Computed values

monoclinic hafnium dioxide (P2₁/c), Y-S pair (Y_Hf–S_O) by PBE0 (remark: S_O–Y_Hf(+7) may not be converged; S_O(+8) may not be converged; a level of S_O–Y_Hf may be missing) => binding energy Eb (energy cost of separating the pair) for (S_O-Y_Hf)[7+] from S_O[8+] + Y_Hf[1-] 1.77 eV
Al₁.₈₇₅Sc₀.₁₂₅O₃ (R3̄c), random substitutional alloy by r²SCAN => mean atomic volume 8.7 Å3/atom
BeCdSe₂ (Pna2₁), Cd vacancy defect, defect formation energy minimized over growth conditions by r2SCAN with HSE06 band edges => defect formation energy at mid-gap 0.85 eV
Fe₂CuSr₃O₈ (Pmmm) by r²SCAN => mean atomic volume 12.0 Å3/atom